Simulation summary

According to PET-OMAD-S (machine-learned potential), AgBiV4O12 (space group P-1) has an average volume per atom of 14.9 Å³/atom.
According to TPSS, MnFePtNi (space group Pmmm) has a net spin moment of 1.83 μB per atom.
According to GGA-PBE, MnPt3O8 (space group C2/m) (-0.75% biaxial strain in the (001) plane) has a largest single-site spin moment (m_max) of 2.668 Bohr magnetons, an energy relative to the unstrained structure of 1.030 meV/atom and a half-trace of the in-plane stress tensor (compression negative) of -1.940 GPa.
At the PET-MAD-S 1.6 (machine-learned potential) level, Ti₂Re₂SSe₇ (space group P3m1) (remark: doubtful: it includes the strain energy of another functional's geometry) shows a formation energy from the elements of -0.68 eV/atom.